According to r2SCAN's bands fitted to HSE06's (with spin-orbit coupling), Mg3SeS2 [P-3m1] (temperature: 600, bands: hse06, carriers: holes, doping: 19) has an Eg used (HSE06+SOC) of 2.80 eV.